Calculated properties

Calculations on Li6Co2OF11 (#1) with r2SCAN+U yield a ΔEf of -2.61 eV/atom. Calculations on La3ScIn4 (#123) with r²SCAN yield a ΔEf of -0.60 eV/atom. With r2SCAN+rVV10, we obtain for KSrPuBr6 (#163) a ΔEf of -2.08 eV/atom. Calculations on ordered KBr0.2Cl0.8 (#12) with r2SCAN+rVV10 yield a ΔEf of -2.22 eV/atom. Calculations on Al4GeS7 (Pmn21) with r²SCAN yield a ΔEf of -1.03 eV/atom. With r²SCAN, we obtain for Ti4AgGaC2 (P63/mmc) a ΔEf of -0.69 eV/atom. Calculations on K2Ca2BiP (P4mm) with r2SCAN+rVV10 yield a ΔEf of -0.89 eV/atom. Calculations on bcc Cu with r²SCAN yield a ΔEf of 0.04 eV/atom. With r²SCAN, we obtain for Y2In2Ga (#12) a ΔEf of -0.62 eV/atom. Calculations on La2PdAu3Ge4 (#99) with r²SCAN yield a ΔEf of -0.72 eV/atom. Calculations on Hf2Co3Ga4 (#69) with r²SCAN yield a ΔEf of -0.33 eV/atom. Calculations on MoBr6 (#148) with r2SCAN+rVV10 yield a ΔEf of -0.50 eV/atom. With r²SCAN, we obtain for Sc4Mn3Al16 (P4/mmm) a ΔEf of -0.33 eV/atom. Calculations on Li2ZnGe (F-43m) with r²SCAN yield a ΔEf of -0.36 eV/atom. With r²SCAN, we obtain for PdPt2AgB (#123) a ΔEf of -0.17 eV/atom. With r²SCAN, we obtain for CsPuSnF6 (#1) a ΔEf of -3.27 eV/atom. Calculations on Mg5Ni4Ag (#123) with r²SCAN yield a ΔEf of -0.11 eV/atom. Calculations on AgCrIO6 (P-31c) with r²SCAN yield a ΔEf of -0.86 eV/atom. Calculations on SrLaNpO6 (P-31c) with r²SCAN yield a ΔEf of -3.11 eV/atom. With r²SCAN, we obtain for Mg8RuCu2 (#71) a ΔEf of -0.01 eV/atom. With r²SCAN, we obtain for Ca2CuAu2 (#71) a ΔEf of -0.60 eV/atom. With r2SCAN+rVV10, we obtain for C2H2F3NO (#19) a ΔEf of -1.13 eV/atom. With r2SCAN+rVV10, we obtain for C12H14FeN4O6 (#2) a ΔEf of -0.42 eV/atom. With r²SCAN, we obtain for LaCe3Pm2N6 (#12) a ΔEf of -1.67 eV/atom.